{"formula": "corundum (aluminum(III) oxide)", "case": "Hf substituting for Al, charge -1, no free-carrier scattering, 1e20 defects/cm³, 300 K, relaxation-time approximation", "xc": "PBEsol (partly with r2SCAN force constants) + T-matrix and Boltzmann transport", "remark": "the same calculation in r2SCAN missed its lab check on dopants that give free carriers; the defect's scattering is probably a little low; may not be converged in the phonon mesh", "phonon frequency (below which 50% of the heat is carried) [THz]": 5.1, "phonon mean free path (below which 50% of the heat is carried) [nm]": 23}
{"formula": "4H-carborundum", "sg": "P6₃mc", "case": "Nb substituting for Si, 4H polytype, quasi-cubic (k) Si site, neutral, 1 unpaired electron, 1e20 defects/cm³, 300 K, relaxation-time approximation", "xc": "r2SCAN + T-matrix and Boltzmann transport", "remark": "this method missed its lab check; leaves out scattering by the defect's spin or reorientation; rough, as its electronic state depends on the k-points; the force constants are rough", "phonon frequency (below which 50% of the heat is carried) [THz]": 2.6, "phonon mean free path (below which 50% of the heat is carried) [nm]": 1100}
{"formula": "monoclinic hafnium(IV) oxide", "case": "P substituting for O, threefold O site, charge -1, P relaxed off the site, no free-carrier scattering, 1e20 defects/cm³, 300 K, relaxation-time approximation", "xc": "HSE06 (partly with r2SCAN force constants) + T-matrix and Boltzmann transport", "remark": "the same calculation in r2SCAN missed its lab check on dopants that give free carriers; the defect's scattering is probably a little low; the host's anharmonic force constants fit less well than usual", "phonon frequency (below which 50% of the heat is carried) [THz]": 2.1, "phonon mean free path (below which 50% of the heat is carried) [nm]": 34}
{"formula": "wurtzite indium mononitride", "case": "B substituting for In, charge +1, 1 unpaired electron, B relaxed off the site, no free-carrier scattering, 1e20 defects/cm³, 300 K, relaxation-time approximation", "xc": "r2SCAN + T-matrix and Boltzmann transport", "remark": "this method missed its lab check on dopants that give free carriers; the defect's scattering is probably a little low; leaves out scattering by the defect's spin or reorientation", "phonon frequency (below which 50% of the heat is carried) [THz]": 1.4, "phonon mean free path (below which 50% of the heat is carried) [nm]": 390}
{"formula": "wurtzite AlN", "sg": "P63mc", "case": "Co on Al's site, charge +1, 5 unpaired electrons, no free-carrier scattering, 1e20 defects/cm³, 300 K, relaxation-time approximation", "xc": "r2SCAN + T-matrix and Boltzmann transport", "remark": "this method missed its lab check on dopants that give free carriers; the defect's scattering is probably a little low; leaves out scattering by the defect's spin or reorientation", "phonon frequency (below which 50% of the heat is carried) [THz]": 3.4, "phonon mean free path (below which 50% of the heat is carried) [nm]": 560}
{"formula": "diamond (carbon)", "case": "Na in an interstitial position, charge -1, no free-carrier scattering, 1e20 defects/cm³, 300 K, relaxation-time approximation", "xc": "PBEsol (partly with r2SCAN force constants) + T-matrix and Boltzmann transport", "remark": "the same calculation in r2SCAN missed its lab check on dopants that give free carriers; from a small supercell, whose images affect the defect strongly", "phonon frequency (below which 50% of the heat is carried) [THz]": 3.7, "phonon mean free path (below which 50% of the heat is carried) [nm]": 2400}
{"formula": "diamond cubic elemental silicon", "case": "Al in an interstitial position, charge +2, 1 unpaired electron, no free-carrier scattering, 1e20 defects/cm³, 300 K, relaxation-time approximation", "xc": "PBEsol (partly with r2SCAN force constants) + T-matrix and Boltzmann transport", "remark": "the same calculation in r2SCAN missed its lab check on dopants that give free carriers; leaves out scattering by the defect's spin or reorientation", "phonon frequency (below which 50% of the heat is carried) [THz]": 1.7, "phonon mean free path (below which 50% of the heat is carried) [nm]": 1300}
{"formula": "zinc blende aluminium arsenide", "sg": "F4̄3m", "case": "F in an interstitial position, charge -1, no free-carrier scattering, 1e20 defects/cm³, 300 K, relaxation-time approximation", "xc": "PBEsol (partly with r2SCAN force constants) + T-matrix and Boltzmann transport", "remark": "the same calculation in r2SCAN missed its lab check on dopants that give free carriers; the defect's scattering is probably a little low", "phonon frequency (below which 50% of the heat is carried) [THz]": 1.5, "phonon mean free path (below which 50% of the heat is carried) [nm]": 400}
{"formula": "alpha-germanium", "case": "Na on a lattice site, charge -3, Na relaxed off the site, like an interstitial beside a vacancy, no free-carrier scattering, 1e20 defects/cm³, 300 K, relaxation-time approximation", "xc": "r2SCAN + T-matrix and Boltzmann transport", "remark": "this method missed its lab check on dopants that give free carriers; rough, as an atom is too loosely held to be harmonic", "phonon frequency (below which 50% of the heat is carried) [THz]": 0.85, "phonon mean free path (below which 50% of the heat is carried) [nm]": 830}
{"formula": "β-Ga2O3", "sg": "C2/m", "case": "S on O's site, threefold (two octahedral Ga neighbors) O site, charge +2, S relaxed off the site, no free-carrier scattering, 1e20 defects/cm³, 300 K, relaxation-time approximation", "xc": "r2SCAN + T-matrix and Boltzmann transport", "remark": "this method missed its lab check on dopants that give free carriers; the defect's scattering is probably a little low", "phonon frequency (below which 50% of the heat is carried) [THz]": 2.0, "phonon mean free path (below which 50% of the heat is carried) [nm]": 88}
{"formula": "wurtzite zinc monoxide", "sg": "P6₃mc", "case": "Cr substituting for Zn, charge +2, 2 unpaired electrons, no free-carrier scattering, 1e20 defects/cm³, 300 K, relaxation-time approximation", "xc": "PBEsol (partly with r2SCAN force constants) + T-matrix and Boltzmann transport", "remark": "the same calculation in r2SCAN missed its lab check on dopants that give free carriers; the defect's scattering is probably a little low; leaves out scattering by the defect's spin or reorientation", "phonon frequency (below which 50% of the heat is carried) [THz]": 1.8, "phonon mean free path (below which 50% of the heat is carried) [nm]": 150}
{"formula": "wurtzite gallium mononitride", "case": "Ce substituting for Ga, charge +1, no free-carrier scattering, 1e20 defects/cm³, 300 K, relaxation-time approximation", "xc": "r2SCAN + T-matrix and Boltzmann transport", "remark": "this method missed its lab check on dopants that give free carriers; the defect's scattering is probably a little low", "phonon frequency (below which 50% of the heat is carried) [THz]": 4.0, "phonon mean free path (below which 50% of the heat is carried) [nm]": 150}
{"formula": "cubic boron monoarsenide", "sg": "F4̄3m", "case": "Na substituting for B, charge -2, Na relaxed off the site, like an interstitial beside a vacancy, no free-carrier scattering, 1e20 defects/cm³, 300 K, relaxation-time approximation", "xc": "PBEsol (partly with r2SCAN force constants) + T-matrix and Boltzmann transport", "remark": "the same calculation in r2SCAN missed its lab check on dopants that give free carriers; from a small supercell, whose images affect the defect strongly; rough, as a distortion around the defect is nearly unstable", "phonon frequency (below which 50% of the heat is carried) [THz]": 1.4, "phonon mean free path (below which 50% of the heat is carried) [nm]": 1200}
{"formula": "zinc blende boron monophosphide", "sg": "F4̄3m", "case": "Al in an interstitial position, charge +2, 1 unpaired electron, no free-carrier scattering, 1e20 defects/cm³, 300 K, relaxation-time approximation", "xc": "r2SCAN + T-matrix and Boltzmann transport", "remark": "this method missed its lab check on dopants that give free carriers; leaves out scattering by the defect's spin or reorientation; the force constants are rough; sensitive to a small gap between the defect's levels", "phonon frequency (below which 50% of the heat is carried) [THz]": 3.6, "phonon mean free path (below which 50% of the heat is carried) [nm]": 950}
{"formula": "zinc blende gallium monoarsenide", "case": "Ir substituting for Ga, neutral, 1e20 defects/cm³, 300 K, relaxation-time approximation", "xc": "PBEsol (partly with r2SCAN force constants) + T-matrix and Boltzmann transport", "remark": "the same calculation in r2SCAN missed its lab check; rough, as its electronic state depends on the k-points; the force constants are rough; sensitive to a small gap between the defect's levels", "phonon frequency (below which 50% of the heat is carried) [THz]": 2.0, "phonon mean free path (below which 50% of the heat is carried) [nm]": 48}
{"formula": "zinc blende indium monoarsenide", "sg": "F4̄3m", "case": "Pb substituting for In, charge +1, no free-carrier scattering, 1e20 defects/cm³, 300 K, relaxation-time approximation", "xc": "PBEsol (partly with r2SCAN force constants) + T-matrix and Boltzmann transport", "remark": "the same calculation in r2SCAN missed its lab check on dopants that give free carriers; the defect's scattering is probably a little low; the host's gap nearly or wholly closes in this functional", "phonon frequency (below which 50% of the heat is carried) [THz]": 0.93, "phonon mean free path (below which 50% of the heat is carried) [nm]": 290}